The reaction O-H* + (O)2BCl* → (O)3B* + HCl (later ligand exchange; following O-H* + BCl3 → O-BCl2* + HCl and then O-H* + O-BCl2* → (O)2BCl* + HCl; the grafted B is bonded to two O of the surface) on amorphous SiO₂ surface with an OH density of 4.1 nm⁻² (surface supercell of 1.45 nm²) was studied in transition-state theory on ωB97M-V//r²SCAN+rVV10 with a CCSD(T) cluster correction (remark: r2SCAN+rVV10 missed its lab check on barriers; may be largely strain; one patch of a glass that a learned potential made), where its common logarithm of the rate constant in s⁻¹ for going from the path's initial state over the barrier at 100 °C equals -13.8, its common logarithm of the rate constant in s⁻¹ for going from the path's initial state over the barrier at 200 °C equals -8.3, its common logarithm of the rate constant in s⁻¹ for going from the path's initial state over the barrier at 300 °C equals -4.7 and its common logarithm of the rate constant in s⁻¹ for going from the path's initial state over the barrier at 400 °C equals -2.2. Within transition-state theory on HSE06-D3(BJ)//r²SCAN+rVV10, the reaction H* + H* → H2(g) (recombinative desorption) with one atom from each of two neighbouring top atoms that aren't dimerised (GeH-H and GeH-H) on (2×1) phase of H-covered Si(001) (surface supercell of 2.36 nm²) (remark: r2SCAN+rVV10 missed its lab check on barriers; a lower path may exist) is found to have a log10(k/s⁻¹) at 400 °C of -0.5, a log10(k/s⁻¹) at 600 °C of 3.2, a log10(k/s⁻¹) at 800 °C of 5.5 and a log10(k/s⁻¹) at 1000 °C of 7.2. The reaction BH3(g) → BH2* + H* (dissociative adsorption; BH2 goes to the Ge atom and H to the Si atom) at the two atoms of one dimer (bare Ge and bare Si) on unpassivated, adsorbate-free Ge(001) surface, 2×1 (surface supercell of 2.56 nm²) was studied in transition-state theory on rev-vdW-DF2//r²SCAN+rVV10 (remark: r2SCAN+rVV10 missed its lab check on barriers), where its log10 of the surface reaction rate constant in s⁻¹, starting from the adsorbed state, at 300 °C equals 12.2.